First-principles data

crystal & symmetry & system & theory & calculated min. direct gap [eV] \\
\hline
CdHg3ZnS5 & Imm2 & at 2 GPa & DFT-HSE06 & 1.212 \\
ZrSn2S3Se3 & P3m1 & - & B1WC & 2.045 \\